Calculated properties

With DFT-LDA, we obtain for a 2D sheet of BiTaSe4 in #8 (1L) a work function of 5.72 eV.

Calculations on the (010) surface of Zr3TiN2 in #38 (thickness t = 15.4 Å) with r2SCAN meta-GGA yield a work function of 3.34 eV.